Simulation summary

When the Hg(Au) defect (4-fold site) in Ba₂PdAu₃Zn₄ (space group P4̄m2) (1 out of 12) is calculated with HSE06 (remark: doubtful: it includes the strain energy of another functional's geometry), the substitution energy E_sub is 0.60 eV. We ran MS1 on the Sn(Ga) defect in AgZn₂GaSe₄ (space group Pm) (1 out of 4) (remark: doubtful: it includes the strain energy of another functional's geometry) and found that its substitution energy E_sub is 1.09 eV. When lutetium on the antimony site (site 1 of 3) in hexagonal Sb2Te (1 in every 24 substituted) is calculated with r2SCAN+D3(BJ), the substitution energy E_sub is -1.39 eV. We ran LDA on the Br(S) defect (site 5 of 5) in Pb₂Sn₂HgS₅ (space group Cm) (1 out of 15) (remark: doubtful: it includes the strain energy of another functional's geometry) and found that its substitution energy E_sub is 0.09 eV. We ran r2SCAN+SOC on the Cu(Zn) defect in Ba₂ZnSi₃ (space group Fmmm) (1 out of 4) (remark: doubtful: it includes the strain energy of another functional's geometry) and found that its substitution energy E_sub is -0.07 eV. We ran r2SCAN on the C(P) defect in CaIrNiP₂ (space group I4̄m2) (1 out of 10) and found that its substitution energy E_sub is 2.17 eV. We ran r2SCAN on the Zn(Al) defect in Ni₃CuAl₄ (space group Im3̄m) (1 out of 16) and found that its substitution energy E_sub is 0.71 eV. When the Cu(Ir) defect in Sr₂Ca₆Ir (space group Fm3̄m) (1 out of 4) is calculated with HSE06 (remark: doubtful), the substitution energy E_sub is 1.17 eV. We ran LDA on C substituting for P (site 3 of 3) in InAl4P3Sb2 (space group Cm) (1 in 9) (remark: doubtful: it includes the strain energy of another functional's geometry) and found that its substitution energy E_sub is 2.03 eV. When the Cd(Zn) defect (site 1 of 2) in Sr₂Zn₂As₃ (space group C2/m) (1 out of 12) is calculated with r2SCAN+D4, the substitution energy E_sub is 0.18 eV. When the Ni(Ru) defect in Ru₂CoAl₃ (space group P3̄m1) (1 out of 12) is calculated with PBEsol, the substitution energy E_sub is -0.38 eV. We ran HSE06 on the Re(Si) defect (site 2 of 2) in Pd₂Si (space group P31m) (1 out of 9) and found that its substitution energy E_sub is 4.28 eV. We ran PBEsol+D3(BJ) on the Pb(Cu) defect in CuH₆N₂Br (space group C2/c) (1 out of 4) (remark: doubtful: it includes the strain energy of another functional's geometry) and found that its substitution energy E_sub is 0.78 eV. When the Ta(Nb) defect (6-fold site) in Dion–Jacobson layered perovskite CsSr₂Nb₃O₁₀ (1 out of 6) is calculated with r2SCAN (remark: doubtful), the substitution energy E_sub is -0.77 eV. When the Sb(Ca) defect in cubic CaSiO₃ perovskite (1 out of 8) is calculated with rMS-RPBEl (remark: doubtful: it includes the strain energy of another functional's geometry), the substitution energy E_sub is 8.82 eV. When the Hg(Cd) defect in Cd₂MnSbO₆ (space group C2/m) (1 out of 8) is calculated with HSE06 (remark: not the ground state), the substitution energy E_sub is 2.01 eV. We ran PBEsol on the Fe(B) defect (6-fold site) in alpha-B (space group R3̄m) (1 out of 48) and found that its substitution energy E_sub is 2.97 eV. We ran PBEsol on the Sb(Bi) defect in Ti₆ZnBi (space group P6̄m2) (1 out of 6) and found that its substitution energy E_sub is -1.20 eV. When the Bi(Te) defect (next to 3 Hf) in a sheet of ordered Hf₀.₇₅Ti₀.₂₅Te₂ (1 out of 24) is calculated with r2SCAN, the substitution energy E_sub is 1.91 eV. We ran HSE06+D3(BJ) on the Pb(Sn) defect (site 1 of 2) in ZrSnS₃Se (space group P3m1) (1 out of 6) (remark: doubtful: it includes the strain energy of another functional's geometry) and found that its substitution energy E_sub is 1.56 eV. We ran r2SCAN on the Li(Rh) defect in B2 RhAl (space group Pm3̄m) (1 out of 32) (remark: doubtful) and found that its substitution energy E_sub is 1.72 eV. When the H(O) defect (1-fold site) in Sn₃PO₄F₃ (space group P1) (1 out of 12) is calculated with r2SCAN+rVV10, the substitution energy E_sub is 5.38 eV. When Al substituting for Os in Li2OsCl6 (space group R-3) (1 in 4) is calculated with PET-OMat-S (machine-learned potential) (remark: doubtful: it includes the strain energy of another functional's geometry), the substitution energy E_sub is -4.51 eV. We ran rev-vdW-DF2 on the Te(S) defect (site 2 of 3) in Ta₂PdS₆ (space group C2/m) (1 out of 18) (remark: doubtful: it includes the strain energy of another functional's geometry) and found that its substitution energy E_sub is 1.36 eV.